In the lab, undoped Cu2Se4SiZn (wurtz-stannite, Pmn21) shows a band gap of 2.15 eV (indirect, E perpendicular to c, extrapolated to 0 K). With AK13, we obtain for a bismuth substitutional on silicon (Bi_Si) in wurtzite-stannite Cu2Se4SiZn (1/4 substitution) a calculated widest band gap in the vicinity of the Fermi level of 1.342 eV and a calculated gap between the highest occupied and lowest unoccupied levels of 0.000 eV.